r2SCAN predicts that an In atom (bonded to 5 O; 3.25 Å from the defect) at interstitial H (charge +1; as a hydroxyl; nearest metals In at 2.5 Å, In at 2.7 Å, In at 2.8 Å, In at 2.8 Å and In at 2.9 Å) in amorphous oxide of In and Zn in the atomic ratio 5:1 (remark: not checked against measurements; a learned potential made the glass; without the cell's charged background, about 0.2 eV higher per unit of positive charge; with the core hole its sign may differ) has an initial-state chemical shift of the In 1s binding energy from its mean in the defect-free film of 0.19 eV and a ΔEB(In 1s, initial state) with respect to the same site in the defect-free cell of -0.08 eV.

r2SCAN gives Ce-alloyed polar Pca2₁ HfO2 with Ce on 6.25% of cation sites (0 GPa, one Hf30Ce2O64 quasirandom supercell, spatially uniform +P to −P switching, tetragonal pathway) (remark: not checked against measurements) a polarisation switching barrier of 72.1 meV per formula unit, an energy of the switched state relative to the initial state, with the dopant sites unchanged of 3.2 meV per formula unit and a spontaneous polarization Ps (half the switched charge along c) of 49.7 μC/cm².